First-principles data

SiO₂ on Si₀.₅Ge₀.₅(001) strained to the silicon lattice, Si dangling bond (backed by two Si and one Ge, a model of the Pb1 centre) near the interface, 1.0 Å into the Si0.5Ge0.5 from interface 1, total charge 0, reaction: Si• + H2O → Si-OH + H by LC-ωPBE + transition-state theory with a kT/h prefactor (remark: one path at one site in one model; the bonds that change differ from those named; the released atom ends up bonded, not free; an end point may not be fully relaxed; not checked against measurements) → log₁₀ of the forward reaction rate (s⁻¹) including zero-point energy at 125 °C -7.2, log₁₀ of the forward reaction rate (s⁻¹) including zero-point energy at 400 °C 1.2